Calculated properties

r2SCAN ΔSCF run on c-boron nitride, titanium on the boron site (TiB), charge +1, atom: B with 4 N at 1.53 to 1.57 Å, 2.6 Å from the defect (remark: such values missed their lab check, which had only other elements) finished: core-level B 1s binding-energy shift (relative to the perfect crystal) = 0.80 eV, initial-state part of the B 1s shift (relative to the perfect crystal) = 0.83 eV, final-state (screening) part of the B 1s shift (relative to the perfect crystal) = -0.03 eV
PBEsol ΔSCF on r2SCAN+rVV10 geometries run on am-SiO2 with a surface OH concentration of 4.1 per nm², B atom (bonded to 3 F, and to O of the surface) of intact adsorbed BF3, at a coverage of 0.69/nm² (remark: not checked against measurements; one small patch, and a learned potential made the glass; the surface is metastable, as it has a lower form; at best metastable, as a reacted form is lower) finished: core-level B 1s binding-energy shift (relative to B bonded to 3 F in gaseous BF3) = -2.19 eV
HSE06 ΔSCF on r2SCAN geometries run on silicon, hydrogen–boron defect pair (H_i–B_Si), charge 0, atom: B with 1 H at 1.34 Å and 3 Si at 2.07 Å, part of the defect (remark: such values missed their lab check, which had only other elements; one k-point can split like atoms by about 0.3 eV) finished: core-level B 1s binding-energy shift (relative to B on Si's site at charge -1) = 1.05 eV